Calculated properties

A W_C center in diamond (C) (relaxed off-site W configuration, +2 charge state) was studied in PBEsol (remark: from a small supercell, whose images affect the defect strongly), where its on-site force constant of W along the softest direction equals 34.8 eV/Å², its intermediate principal on-site spring constant k_mid of tungsten equals 77.2 eV/Å² and its largest eigenvalue of the on-site force-constant matrix of W equals 77.2 eV/Å².